A (0001)-oriented film of VSi2 (about 8 Å thick, with Ta for the outermost V) was studied in DFT (PBEsol) (remark: doubtful), where its work function equals 4.0 eV.

A (110)-oriented film of Au (about 9 Å thick, with Ag for the outermost Au) was studied in DFT (PBEsol), where its work function equals 4.4 eV.

Within DFT (PBE), the (010) facet of Ta3CN2 (Amm2) (18.3 Å film) is found to have a work function of 4.5 eV.

Within DFT (PBEsol), the (11-20) facet of TaP (P-6m2) (13.1 Å film) is found to have a work function of 4.2 eV.